The (110) surface of Co4ZnAl5 (P4/mmm) (8.0 Å film) was studied in PBEsol, where its density of states within about 0.2 eV of the Fermi energy equals 0.644 states/eV per atom.
a (11-20)-oriented Ni<sub>3</sub>Cu surface (R-3m, rhombohedral) (4.9 Å thick film) was studied in PBEsol+DMFT, where its largest persistent d-electron local moment in the paramagnet equals 0.723 μB, its max. d-shell μ<sub>inst</sub> equals 1.034 μB and its ratio of the quasiparticle effective mass to the band mass equals 3.337.